{"formula": "CdCl2-type MgCl₂", "case": "(0001) biaxial strain, ε = +2%", "measured": "unstrained MgCl2 (R-3m): band gap = 9.2 eV", "xc": "HSE06@PBE", "calculated min. direct gap [eV]": 6.668}
{"formula": "trigonal Ti₃CN₂", "sg": "P-3m1", "xc": "PBE", "remark": "without LO-TO splitting", "ω_max(Γ) [cm⁻¹]": 642}
{"formula": "orthorhombic AlTh", "sg": "Cmcm", "case": "+3.6% [100] uniaxial strain", "xc": "r2SCAN", "V/N [Å³/atom]": 27.3}
{"formula": "tetragonal AuLiSb", "sg": "P4/nmm", "xc": "PBEsol", "V/N [Å³/atom]": 22.0}